Computed values

[r2SCAN+rVV10] monoclinic Pu2LaRb3Se6 (space group #12): sizes of spin moments (with spin-orbit coupling, Pu) = 4.67 μB, net spin moment (with spin-orbit coupling) = 9.72 μB per formula unit
[DFT (r2SCAN)] U2Co2Al (space group P4/mbm): sizes of spin moments (with spin-orbit coupling, U) = 1.33 μB, sizes of spin moments (with spin-orbit coupling, Co) = 0.54 μB, net spin moment (with spin-orbit coupling) = 2.60 μB per formula unit
[r2SCAN+U] monoclinic TaCoFrO2F4 (space group #5): sizes of spin moments (with spin-orbit coupling, Co) = 2.61 μB
[DFT (r2SCAN)] tetragonal Ni15Mn4Sb (space group #123): sizes of spin moments (with spin-orbit coupling, Mn) = 3.55 μB, net spin moment (with spin-orbit coupling) = 22.84 μB per formula unit